{"compound": "Zr2TiCo3Cu6", "space_group": "Fmmm", "method": "HSE", "formation enthalpy [eV atom⁻¹]": 0.03}
{"compound": "Li2PbO3", "space_group": "C2/c", "method": "HSE", "computed min. direct gap [eV]": 2.588}
{"compound": "ordered Cd₀.₈Hg₀.₂Te", "space_group": "I4̄m2", "method": "BEEF-vdW", "CBM effective mass [m0]": 0.04}
{"compound": "PdSn(101̄0) slab", "space_group": "P6₃/mmc", "system": "7.1 Å thick film", "method": "HISS", "remark": "doubtful: it includes the strain energy of another functional's geometry", "surface energy σ [J/m^2]": 0.95}
{"compound": "Ag₃Au₈Sr", "space_group": "Cm", "method": "r²SCAN", "formation enthalpy [eV atom⁻¹]": -0.22}
{"compound": "Al₂AsGa₂Sb₃", "space_group": "Pm", "system": "S-for-As substitution (S_As) (next to 1 Al and 3 Ga), 1 out of 4", "method": "WC", "remark": "doubtful: it includes the strain energy of another functional's geometry", "energy of substitution [eV]": 0.03}
{"compound": "CdGaLiSe₄Zn", "space_group": "I4̄", "method": "MACE-MPA-0 (machine-learned potential)", "average volume per atom [A^3/atom]": 25.4}
{"compound": "stannite CdCu₂S₄Sn", "space_group": "I4̄2m", "system": "Fe-for-Cu substitution (Fe_Cu), 1 out of 8", "method": "GGA-PBEsol", "energy of substitution [eV]": 0.75}
{"compound": "MoRb₄S₄", "space_group": "P4̄3m", "system": "neutral S vacancy defect (Vac_S), supercell size: 36 atoms", "method": "HSEsol", "computed widest band gap in the vicinity of the Fermi level [eV]": 0.916, "computed HOMO-LUMO energy gap ΔEHL [eV]": 0.916, "total spin moment per cell [Bohr magnetons]": 8, "largest local magnetic moment (spin contribution) [Bohr magnetons]": 1.961}
{"compound": "CN₄Si₂", "space_group": "Pc", "system": "Ge-for-N substitution (Ge_N) (3-fold site), 1 out of 16", "method": "PBEsol+SOC", "total spin moment per cell [Bohr magnetons]": 1, "largest local magnetic moment (spin contribution) [Bohr magnetons]": 0.347, "largest absolute orbital contribution to an atom's magnetic moment [Bohr magnetons]": 0.006}
{"compound": "MgS₃Zn₂(010) slab", "space_group": "Imm2", "system": "5.8 Å thick film", "method": "HSE", "computed VBM–CBM gap [eV]": 3.73}
{"compound": "C₃Nb₂Ta(100) slab", "space_group": "P4/nmm", "system": "7.9 Å thick film", "method": "r²SCAN", "remark": "doubtful", "density of states within about 0.2 eV of the Fermi energy [states/eV per atom]": 0.382}